Calculated properties

According to DFT-r2SCAN, Mn3Ag4In in I4/mmm, no. 139 (remark: not the ground state) has a computed VBM–CBM gap of 0.00 eV.
At the MACE-MPA-0 (machine-learned potential) level, Ru3Ir2Co2 in R-3m, no. 166 shows a bulk elastic modulus of 285 GPa.
At the DFT-PBEsol level, Ru4Rh3Co in Pm (-0.8% biaxial strain in the (001) plane) shows a mean atomic volume of 12.9 Å^3/atom.
At the DFT (LDA) level, Ti3WRu3Co in P4mm, no. 99 shows an electronic density of states near the Fermi level (within about 0.2 eV) of 0.757 states/eV per atom, a spin polarization P close to the Fermi level of -7.96 % and a maximum spin magnetic moment on a single atom of 1.092 μ_B.
At the DFT-PBEsol level, Fe3Au5 in Cmmm shows a formation enthalpy of 0.17 eV atom⁻¹.
According to PET-OMat-S (machine-learned potential), tetragonal La2CoO4 in I4/mmm, no. 139 (remark: without LO-TO splitting) has a top zone-centre optical mode of 647 cm⁻¹.
At the DFT-HSE06 level, Mg2TiSiN4 in Pmn21 (+0.5% biaxial strain in the (001) plane) shows a computed VBM–CBM gap of 4.02 eV.
At the DFT-HSE06 level, Ir2TiGa in Fm-3m shows a computed VBM–CBM gap of 0.00 eV.